DFT results

When Ta₄W₃Fe (Pmmm) is calculated with r2SCAN (remark: metallic, and in good metals electrons carry most of the heat), the Pugh's ratio B/G is 2.43, the speed of sound (longitudinal) is 4.69 km/s, the speed of sound (transverse waves) is 2.42 km/s, the vm is 2.70 km/s, the Debye temperature is 318 K and the κph,min is 0.83 W/m·K.

We ran r2SCAN+U on Ti₁₇O₂₄N₆ (C2) and found that its Pugh's ratio B/G is 2.23, its speed of sound (longitudinal) is 8.56 km/s, its speed of sound (transverse waves) is 4.54 km/s, its vm is 5.07 km/s, its Debye temperature is 666 K and its κph,min is 1.9 W/m·K.

We ran r2SCAN on Zr3PS3 (I4132) and found that its Pugh's ratio B/G is 1.42, its speed of sound (longitudinal) is 5.94 km/s, its speed of sound (transverse waves) is 3.57 km/s, its vm is 3.95 km/s, its Debye temperature is 432 K and its κph,min is 0.98 W/m·K.

When Ca₃Y₃MgTe₈ (R3̄m) is calculated with r2SCAN+rVV10 (remark: metallic, and in good metals electrons carry most of the heat), the Pugh's ratio B/G is 1.64, the speed of sound (longitudinal) is 4.08 km/s, the speed of sound (transverse waves) is 2.37 km/s, the vm is 2.63 km/s, the Debye temperature is 247 K and the κph,min is 0.49 W/m·K.